According to rev-vdW-DF2//r2SCAN+rVV10, AlMe3 adsorbed on Si(100)-(2×1), with one NH2 and one H on each dimer, and every NH2 on the same side of the row (molecularly adsorbed at 0.85 per nm²) (remark: not checked against measurements; counts from the monomer, though the vapour can be largely dimers) has an electronic adsorption energy ΔE_ads, exothermic negative of -1.22 eV.
At the RPBE//rev-vdW-DF2 level, an AlH2I adsorbate on γ-phase TiAl(110) with Al termination (remark: the same calculation in rev-vdW-DF2 missed its lab check; a bond is so stretched that an adsorbate may be little more than its pieces) shows an adsorbate binding energy (negative = attractive) of -1.65 eV and a formation energy with Al(s), HI(g) and H2(g) as reference states of -1.77 eV.
According to r2SCAN+rVV10//rev-vdW-DF2, EtCpH adsorbed on the Ir(111) surface (EtCpH: 1-ethylcyclopentadiene) (remark: the same calculation in rev-vdW-DF2 missed its lab check) has an adsorbate binding energy (negative = attractive) of -3.00 eV and an energy of formation from CH4(g) and H2(g) of 5.03 eV.
According to RPBE//rev-vdW-DF2, Al(C2H5)3 adsorbed on Al/Ni-terminated NiAl(110) precovered with 3.2 C2H5 per nm² (0.94 nm² cell) (remark: the same calculation in rev-vdW-DF2 missed its lab check on clean surfaces) has an adsorbate binding energy (negative = attractive) of 1.24 eV and an adsorption energy relative to that on the clean surface (positive = destabilized) of 1.08 eV.
At the optB88-vdW//rev-vdW-DF2 level, CH3 adsorbed on Si-terminated CoSi2(111) (remark: the same calculation in rev-vdW-DF2 missed its lab check) shows an adsorbate binding energy (negative = attractive) of -2.32 eV and an energy of formation from CH4(g) and H2(g) of 0.09 eV.
According to ωB97M-V//r2SCAN+rVV10, N2H4 on (2×1) Si0.5Ge0.5(100) with the dimer dangling bonds saturated by hydrogen, one H per dimer atom (molecularly adsorbed at 0.82 per nm²) (remark: not checked against measurements; one random arrangement of the alloy) has an electronic adsorption energy ΔE_ads, exothermic negative of -0.36 eV.
According to RPBE-D3//r2SCAN+rVV10, EtNH2 adsorbed on α-quartz SiO2(0001) with 9.7 geminal silanols per nm² (molecularly adsorbed at 0.70 per nm²) (remark: the same calculation in r2SCAN+rVV10 missed its lab check) has an electronic adsorption energy ΔE_ads, exothermic negative of -0.70 eV.
According to vdW-DF2, hexafluorobutadiene adsorbed on TiN(111), with a full layer of O in the places of the next N, and H on one O in three (molecularly adsorbed at 1.08 per nm²) (remark: not checked against measurements; an idealized termination; at best metastable, as a reacted form is lower in r2SCAN+rVV10) has an electronic adsorption energy ΔE_ads, exothermic negative of -0.62 eV.
At the r2SCAN+rVV10 level, SiMe3(NEt2) adsorbed on Mo(110), with half a layer of O in threefold hollows (2×1) (molecularly adsorbed at 0.89 per nm²) (remark: not checked against measurements) shows an electronic adsorption energy ΔE_ads, exothermic negative of -0.98 eV.
According to r2SCAN+rVV10//rev-vdW-DF2, MoF6_ad on the Si termination of tetragonal MoSi2(112) already bearing H adatoms at an areal density of 7.3 nm⁻² (simulation cell of 1.24 nm² in the surface plane) (remark: the same calculation in rev-vdW-DF2 missed its lab check on clean surfaces; the surface itself rearranges; the layer rearranges into a higher form than its reference, and a lower one may exist; a ligand has nearly left the adsorbed molecule) has an adsorbate binding energy (negative = attractive) of -2.41 eV and an adsorption energy relative to that on the clean surface (positive = destabilized) of 0.75 eV.
According to ωB97M-V//r2SCAN+rVV10, (2,4-dimethylpentadienyl)(ethylcyclopentadienyl)ruthenium adsorbed on amorphous Al2O3 with 7.2 OH per nm² (coverage 0.90 per nm², intact) (remark: not checked against measurements; one small patch, and a learned potential made the glass; the surface is metastable, as it has a lower form) has an electronic adsorption energy ΔE_ads, exothermic negative of -1.37 eV.
According to ωB97M-V//r2SCAN+rVV10, C2H2 on an amorphous HfO2 film surface with [OH] = 6.7 nm⁻² (molecularly adsorbed at 0.84 per nm²) (remark: not checked against measurements; one small patch, and a learned potential made the glass) has an electronic adsorption energy ΔE_ads, exothermic negative of -0.62 eV.
According to rev-vdW-DF2, dmbd adsorbed on Al-terminated RuAl(100) (dmbd: 2,3-dimethylbutadiene) (remark: this method missed its lab check) has an adsorbate binding energy (negative = attractive) of -2.01 eV and an energy of formation from CH4(g) and H2(g) of 3.80 eV.
At the rev-vdW-DF2//r2SCAN+rVV10 level, ZrCl4 adsorbed on germanium (100)-(2×1) terminated with one H per dimer atom (molecularly adsorbed at 0.78 per nm²) (remark: not checked against measurements) shows an electronic adsorption energy ΔE_ads, exothermic negative of -0.48 eV.
According to rev-vdW-DF2, NHNH on the (0001) surface of ruthenium precovered with 11.8 oxygen atoms per nm² (simulation cell of 1.02 nm² in the surface plane) (remark: this method missed its lab check on clean surfaces) has an adsorbate binding energy (negative = attractive) of -1.43 eV and an adsorption energy relative to that on the clean surface (positive = destabilized) of 1.19 eV.
According to ωB97M-V//r2SCAN+rVV10, Mo(CO)6 adsorbed on amorphous Si3N4 with 4.3 NH2 and 4.3 NH per nm² (coverage 0.86 per nm², intact) (remark: not checked against measurements; one small patch, and a learned potential made the glass; the surface is metastable, as it has a lower form; at best metastable, as a reacted form is lower in r2SCAN+rVV10) has an electronic adsorption energy ΔE_ads, exothermic negative of -0.60 eV.
According to rev-vdW-DF2//r2SCAN+rVV10, adsorption system of InCl3 on hydroxylated TiO2(001) (anatase), 4.7 terminal OH nm^-2 (molecularly adsorbed at 0.78 per nm²) (remark: not checked against measurements; the real surface's reconstruction is left out; counts from the monomer, though the vapour can be largely dimers) has an electronic adsorption energy ΔE_ads, exothermic negative of -1.49 eV.
At the RPBE level, C2H4 on unpassivated, bare Cu(111) (molecularly adsorbed at 1.14 per nm²) (remark: the same calculation in r2SCAN+rVV10 missed its lab check) shows an electronic adsorption energy ΔE_ads, exothermic negative of 0.14 eV.
According to r2SCAN+rVV10, SiCl4 on fluorinated β-phase Ga2O3(010) with terminal and bridging F densities of 2.9 and 8.7 nm⁻² (molecularly adsorbed at 0.73 per nm²) (remark: not checked against measurements; the surface is metastable, as it has a lower form; at best metastable, as a reacted form is lower in r2SCAN+rVV10) has an electronic adsorption energy ΔE_ads, exothermic negative of -0.78 eV.
According to rev-vdW-DF2, CH3Br adsorbed on Si-terminated tetragonal WSi2(112) (remark: this method missed its lab check) has an adsorbate binding energy (negative = attractive) of -0.43 eV and a formation energy (gas-phase references: CH4, HBr, H2) of 0.33 eV.
According to RPBE//rev-vdW-DF2, the cyclo[CH2CH2CH2CH2CH2CH2CH2CH2] ring adsorbed on Si-terminated IrSi(011) (b < a < c setting) (remark: the same calculation in rev-vdW-DF2 missed its lab check) has an adsorbate binding energy (negative = attractive) of 0.38 eV and an energy of formation from CH4(g) and H2(g) of 7.18 eV.
According to ωB97M-V//r2SCAN+rVV10, SiF4 adsorbed on bare monoclinic ZrO2(-111) (coverage 0.75 per nm², intact) (remark: not checked against measurements; at best metastable, as a reacted form is lower in r2SCAN+rVV10) has an electronic adsorption energy ΔE_ads, exothermic negative of -2.09 eV.
At the HSE06-D3//r2SCAN+rVV10 level, atomic Cl adsorbed on fluorinated wurtzite ZnO(10-10), with 11.9 F per nm² (0.75/nm² coverage) (remark: not checked against measurements; the program warned about an electronic state; the gap nearly closes, so it's sensitive to the cell and method; the surface is metastable, as it has a lower form; a bond of the surface opens) shows an electronic adsorption energy ΔE_ads, exothermic negative of -0.46 eV and an Ead referenced to 0.5 Cl2 of 0.85 eV.
According to RPBE-D3//r2SCAN+rVV10, PH3 on the bare GaAs(110) surface (molecularly adsorbed at 0.74 per nm²) (remark: the same calculation in r2SCAN+rVV10 missed its lab check) has an electronic adsorption energy ΔE_ads, exothermic negative of -0.62 eV.
According to RPBE, hydrogen atom bound to the bare rhenium(0001) surface (0.95/nm² coverage) (remark: the same calculation in r2SCAN+rVV10 missed its lab check) has an electronic adsorption energy ΔE_ads, exothermic negative of -2.93 eV and an Ead referenced to 0.5 H2 of -0.64 eV.
At the r2SCAN+rVV10 level, trisilylamine adsorbed on bare W(110) (molecularly adsorbed at 0.88 per nm²) (remark: this method missed its lab check; partly dissociated, with a bond stretched by over 18%; at best metastable, as a reacted form is lower in r2SCAN+rVV10) shows an electronic adsorption energy ΔE_ads, exothermic negative of -6.92 eV.
According to rev-vdW-DF2//r2SCAN+rVV10, F2 on free-standing single-layer h-BN (molecularly adsorbed at 0.74 per nm²) (remark: not checked against measurements; at best metastable, as a reacted form is lower in r2SCAN+rVV10) has an electronic adsorption energy ΔE_ads, exothermic negative of -0.36 eV.
According to rev-vdW-DF2//r2SCAN+rVV10, SiH2Cl2 adsorbed on AlN(0001) with NH2 on 3/4 of the top Al atoms and NH3 on the remaining 1/4 (molecularly adsorbed at 1.00 per nm²) (remark: not checked against measurements; the slab has an unscreened polarization field) has an electronic adsorption energy ΔE_ads, exothermic negative of -0.32 eV.
According to vdW-DF2, H adatom on clean RuO2(110) (0.85/nm² coverage) (remark: the same calculation in r2SCAN+rVV10 missed its lab check) has an electronic adsorption energy ΔE_ads, exothermic negative of -3.43 eV and an Ead referenced to 0.5 H2 of -0.98 eV.
According to optB88-vdW//rev-vdW-DF2, adsorbed atomic F on Al-terminated Al3Ti(110) (remark: the same calculation in rev-vdW-DF2 missed its lab check) has an adsorbate binding energy (negative = attractive) of -5.40 eV and an energy of formation from HF(g) and H2(g) of -1.61 eV.
At the rev-vdW-DF2//r2SCAN+rVV10 level, AlMe2Cl adsorbed on hydroxylated bixbyite Y2O3(111), with 3.1 bridging OH per nm² (coverage 0.52 per nm², intact) (remark: not checked against measurements; counts from the monomer, though the vapour can be largely dimers) shows an electronic adsorption energy ΔE_ads, exothermic negative of -2.97 eV.